Computed values

We ran r2SCAN (on a learned potential's structures, which DFT didn't relax again where its forces were small, with any size correction from that potential's own relaxations) on Cs2LiScBr6 (Fm-3m) (ion: Br, by: vacancy, directions: 1) and found that its V_Br hopping barrier E_mig for the easiest percolating pathway is 0.68 eV.